Calculated properties

We ran HSE on K2LiScSb2 (C222) and found that its calculated least direct gap is 1.89 eV. When ordered BeSe0.6S0.4 (Cmc21) is calculated with HSE, the net moment is 0.0 μB/atom. When CsKS (P4/nmm) is calculated with G₀W₀@r2SCAN, the calculated excess of the least direct gap over the band gap by G0W0, before the exciton is 0.00 eV. We ran r2SCAN+rVV10 on KSnSbI6 (P312) and found that its energy of formation is -0.7 eV/atom. When KNaS (P4/nmm) is calculated with HSE, the calculated least direct gap is 3.54 eV. We ran r2SCAN+U on KAgCrO4 (P1) (no spin) and found that its density is 3.83 g/cm³. When Ba3Ac2Sb2Se3 (R3m) (compare: mixture) is calculated with GGA-PBE, the band gap in PBE is 0.31 eV. We ran r²SCAN on NiIrZnGa (F-43m) and found that its energy of formation is -0.4 eV/atom.